trigonal Lu2CuAuSe4 (space group P3m1) by HSE -> heat of formation -1.28 eV atom⁻¹